First-principles data

hexagonal Zr3Co2RhGa3 (P-62m, #189) by r²SCAN -> first-neighbor distance r(Rh–Ga) 2.56 Å, first-neighbor distance r(Co–Ga) 2.58 Å, first-neighbor distance r(Zr–Co) 2.72 Å
hexagonal Hf3Rh2Ga3 (P-62m, #189) by r²SCAN -> first-neighbor distance r(Hf–Rh) 2.69 Å, first-neighbor distance r(Rh–Ga) 2.78 Å
triclinic C16H15ClN2O (P-1, #2) by r2SCAN+rVV10 -> first-neighbor distance r(H–N) 1.03 Å, first-neighbor distance r(C–H) 1.08 Å, first-neighbor distance r(C–N) 1.16 Å, first-neighbor distance r(C–O) 1.24 Å, shortest C–C bond length 1.36 Å, first-neighbor distance r(C–Cl) 1.74 Å
triclinic C7H9FN2O2 (P-1, #2) by r2SCAN+rVV10 -> first-neighbor distance r(H–N) 1.05 Å, first-neighbor distance r(C–H) 1.08 Å, first-neighbor distance r(C–O) 1.24 Å, first-neighbor distance r(C–N) 1.30 Å, first-neighbor distance r(C–F) 1.35 Å, shortest C–C bond length 1.37 Å
NiRhZn3 (Cmcm) by r²SCAN -> first-neighbor distance r(Ni–Zn) 2.52 Å, first-neighbor distance r(Rh–Zn) 2.52 Å
tetragonal La2YMgCo (P4/mmm, #123) by r²SCAN -> first-neighbor distance r(La–Co) 2.60 Å, first-neighbor distance r(Y–Co) 2.80 Å, first-neighbor distance r(Y–Mg) 3.67 Å
monoclinic Rb2LaNpS4 (P2/m, #10) by r2SCAN+rVV10 -> first-neighbor distance r(Np–S) 2.85 Å, first-neighbor distance r(La–S) 2.90 Å, first-neighbor distance r(Rb–S) 3.32 Å
orthorhombic SrCaSiS4 (Ama2, #40) by r²SCAN -> first-neighbor distance r(Si–S) 2.13 Å, first-neighbor distance r(Ca–S) 2.68 Å, first-neighbor distance r(Sr–S) 2.93 Å
Zr4Ti3 (P63/m) by r²SCAN -> first-neighbor distance r(Zr–Ti) 2.95 Å
tetragonal BaAg8Al4 (I4/mmm, #139) by r²SCAN -> shortest Al–Al bond length 2.68 Å, first-neighbor distance r(Ag–Al) 2.75 Å, shortest Ag–Ag bond length 2.88 Å, first-neighbor distance r(Ba–Ag) 3.33 Å
tetragonal Ti4FeIr5 (P4/mmm, #123) by r²SCAN -> first-neighbor distance r(Ti–Ir) 2.61 Å, first-neighbor distance r(Fe–Ir) 2.65 Å
orthorhombic BaSr3Au3 (Cmcm, #63) by r²SCAN -> first-neighbor distance r(Sr–Au) 3.10 Å, first-neighbor distance r(Ba–Au) 3.16 Å